DFT results

| formula | symmetry | system | observed | method | remark | result |
|---|---|---|---|---|---|---|
| YCl | - | two-dimensional (2D) nanosheet, biaxial strain ε_∥ = +1.2% | - | PBEsol | - | mean distance to the closest neighbouring atom 2.750 Å; z_max − z_min of the atomic positions 6.271 Å; shortest Cl–neighbor distance in the first coordination shell 2.750 Å; longest Cl bond length in the first coordination shell 2.750 Å |
| HfZrO₄ | No. 115 | [110], [001] shear strain component = +2.25% | - | PW91 | - | m_e* 0.90 m0 |
| tetragonal SrSnO₃ | No. 140 | - | SrSnO3 (orthorhombic, Pnma): density = 6.56 g/cm³ (powder, X-ray density) | r2SCAN | - | volumetric mass density 6.342 g/cc; mean distance to the closest neighbouring atom 2.165 Å; lattice parameter a 5.685 Å; length of lattice vector c 8.240 Å; shortest distance between tin and a neighbouring atom 2.053 Å |
| MgCd₅Se₃Te₃ | No. 156 | - | - | PET-OMat-S (machine-learned potential) | - | atomic volume 32.6 Å^3/atom |
| TiZr₂N₃ | No. 164 | - | - | TPSS | - | atomic volume 11.3 Å^3/atom |
| TlInP₂ | No. 160 | - | - | PBEsol | - | atomic volume 26.2 Å^3/atom |
| In₂AlSb₃ | No. 156 | - | - | r2SCAN | - | atomic volume 33.0 Å^3/atom |
| AlSc2N3 | P-3m1 | - | - | PET-OMat-S+D3(BJ) (machine-learned potential) | - | lowest Γ-point phonon frequency excluding acoustic modes (imaginary reported as negative) 184.4 cm⁻¹ |
| SnSiO₄ | No. 109 | - | - | PBEsol | doubtful | lowest Γ-point phonon frequency excluding acoustic modes (imaginary reported as negative) 107.6 cm⁻¹ |
| Hf₅GaSn₃ | No. 193 | -1.5% strain along the [1-100] axis, no transverse cell relaxation | - | MACE-MPA-0 (machine-learned potential) | - | strain energy 3.678 meV atom⁻¹; longitudinal stress in uniaxial tension (+) or compression (−) -3.859 GPa |
| L12 Ni3Fe | Pm-3m | - | - | PBEsol | - | heat of formation -0.08 eV atom⁻¹ |
| SiGe | P63/mmc | - | - | r2SCAN | - | heat of formation 0.48 eV atom⁻¹ |
| SiNb₂N₃ | No. 164 | - | - | MACE-MPA-0 (machine-learned potential) | - | G_H 136.4 GPa; aggregate Young's modulus Y (VRH) 353.6 GPa; C11 489.6 GPa; C12 255.9 GPa; C13 153.6 GPa; C33 506.7 GPa |
| Sn₂Ge₂SSe₂Te | No. 6 | - | - | revPBE | - | calculated band gap 0.29 eV |
| Co3Ni2Si10 | Immm | - | - | PBE | - | atomic volume 12.9 Å^3/atom |
| SnBi2Te4 | - | sheet | - | HSE03 | - | calculated band gap 0.90 eV |
| InGa₂AlO₆ | No. 146 | +1.5% [0001] uniaxial strain | - | r2SCAN | - | orientationally averaged effective hole mass (harmonic average) 1.583 m0 |
| ReMoO₆ | No. 123 | +2% (001) biaxial strain | - | PBEsol | - | lattice parameter a 3.851 Å; length of lattice vector c 7.539 Å; volumetric mass density 5.615 g/cc; mean distance to the closest neighbouring atom 1.899 Å; shortest Mo–neighbor distance in the first coordination shell 1.911 Å; longest Mo bond length in the first coordination shell 1.926 Å |
| Sc₂O₃ | No. 167 | - | Sc2O3 (Ia-3): electronic permittivity = 4 (square of refractive index); Sc2O3 (cubic, Ia-3): refractive index = 1.9943 (at 589 nm) | PBEsol | - | lowest Γ-point phonon frequency excluding acoustic modes (imaginary reported as negative) 205.4 cm⁻¹; mean high-frequency relative permittivity 4.827; zero-frequency electronic refractive index (directional average) 2.197; extraordinary minus ordinary refractive index -0.083 |
| SnIn2Te4 | - | sheet | - | PBEsol | - | near-Fermi-level density of states (DOS, window half-width ≈ 0.2 eV) 0.255 states/eV per atom |
| wurtzite InAs | No. 186 | - | InAs (zincblende, F-43m): bulk modulus = 60 GPa | PBE | - | bulk modulus B_0 48 GPa |
| TiMoCo6 | P4/mmm | - | - | PBE | - | heat of formation -0.16 eV atom⁻¹ |
| LaYSc₂O₆ | No. 121 | +1.5% (110) biaxial strain, out-of-plane dimension fixed | - | PBEsol | - | strain energy 7.266 meV atom⁻¹; avg. in-plane stress (+ = tension) 6.306 GPa |
| FeNiB₂ | No. 74 | - | - | PET-OMat-S (machine-learned potential) | - | atomic volume 7.9 Å^3/atom |